Simulation summary

compound, system, functional, remark, "lowest unoccupied level of the slab (after the step, with any gaseous product gone, relative to vacuum) [eV]"
"Si(111), with one H on each top Si atom", "etch step (*Si)3Si• + CF3I(g) → (*Si)3SiI + CF3(g) (the dangling bond taking I from CF3I), 1.15 nm² cell", HSE06-D3(BJ)//r2SCAN+rVV10, "its k-points omit Γ, so the gap may be too wide", -3.61
α-quartz SiO₂(0001) with a geminal silanol density of 9.7 nm⁻², "etch step (*O)2SiF(OH) + HF(g) → (*O)2SiF2 + H2O(g) (HF replacing OH), supercell cross-section 1.44 nm²", HSE06-D3(BJ)//r2SCAN+rVV10, -, -1.70